| Formula | System | Method | Remark | Result |
|---|---|---|---|---|
| InGaZnO4 quenched into the amorphous state at 3 K ps⁻¹ | In atom (bonded to 5 O; 2.53 Å from the defect) at an O vacancy holding one H (charge +1; as H on metal; the missing O was bonded to 3 In and 1 Zn; nearest metals In at 2.1 Å, In at 2.1 Å, In at 2.5 Å, Zn at 2.7 Å and Ga at 3.1 Å) | DFT (r2SCAN) | such values missed their lab check, which had only other elements; a learned potential made the glass | C_Q (e²qQ/h) of ¹¹⁵In 215 MHz; asymmetry η_Q of the quadrupole coupling tensor 0.12 |
| non-crystalline In–Ga–Zn oxide with [In]:[Ga]:[Zn] = 4:2:3 | In atom (bonded to 5 O; to 6 O without the defect; 2.79 Å from the defect) at interstitial H (charge +1; as a hydroxyl; nearest metals Ga at 2.4 Å, In at 2.7 Å, Ga at 2.8 Å, In at 2.8 Å and In at 2.8 Å) | HSE06 on r2SCAN geometries | such values missed their lab check, which had only other elements; a learned potential made the glass | C_Q (e²qQ/h) of ¹¹⁵In -326 MHz |